Simulation summary

- La$_4$Zn$_3$In$_5$ (space group Pm, No. 6): r2SCAN indium 5s occupation number per atom 1.2, normalized first moment of the occupied In 5s projected density of states about E$_F$ -5.91 eV, indium 5p occupation number per atom 2.4, normalized first moment of the occupied In 5p projected density of states about E$_F$ -2.12 eV